Computed values

LDA gives Mg3HgS2Se2 (P3m1) an electron effective mass m* of 0.13 m0. LDA predicts that Tl3AsS3 (R3m) has an electron effective mass m* of 0.30 m0.